Calculated properties

InGaZnO4 (amorphous, quench rate = 3 K/ps), O atom (bonded to 1 Ga and 2 Zn; 2.89 Å from the defect) at interstitial H (charge +1; as a hydroxyl; nearest metals Ga at 2.5 Å, Zn at 2.7 Å, Zn at 2.7 Å, In at 2.8 Å and Zn at 2.8 Å)
functional: r2SCAN meta-GGA
remark: such values missed their lab check; a learned potential made the glass
¹⁷O C_Q: 5.69 MHz
asymmetry parameter η of the electric field gradient tensor: 0.24